When the gas-phase reaction TiHCl3 → TiHCl2 + Cl is calculated with a collision-limit estimate on CCSD(T)//PBE0-D3(BJ) (remark: not checked against measurements), the maximum possible log10 k∞ at 200 °C, k∞ in s⁻¹ is -27.8, the maximum possible log10 k∞ at 300 °C, k∞ in s⁻¹ is -19.9 and the maximum possible log10 k∞ at 400 °C, k∞ in s⁻¹ is -14.4.
When Zr-site Mn (Mn_Zr) in monoclinic ZrO2 in #14 is calculated with HSE06 (remark: this method missed its lab check on levels), the zero-phonon line for hole capture in charge state -2 is 2.74 eV, the relaxation energy E_rel (hole capture, initial charge -2) is 1.40 eV, the mean energy of the phonons coupled to hole capture by a centre of charge -2 is 58 meV, the lower-bound Huang-Rhys factor for capture of a hole by the defect with charge -2 is 24.1, the classical activation barrier to radiationless hole capture at a centre of charge -2 is 0.32 eV and the emission peak energy for radiative hole capture in charge state -2 is 1.33 eV.
We ran r2SCAN + a Boltzmann size-effect model on η2-AlCu (J ⟂ [1-10] within the (110) surface plane, single crystal, Fuchs-Sondheimer-type diffuse surfaces with p = 0) (remark: not checked against measurements; its bulk resistivity comes from a calculation that missed its lab check) and found that its resistivity of a 5 nm wide square wire at 295 K is 22.1 μΩ-cm, its resistivity of a 10 nm wide square wire at 295 K is 13.8 μΩ-cm and its resistivity of a 20 nm wide square wire at 295 K is 9.40 μΩ-cm.
When gaseous CH2Br (name: bromomethyl radical) is calculated with ωB97M-V//ωB97X-D3(BJ), the adiabatic ionisation energy is 8.56 eV.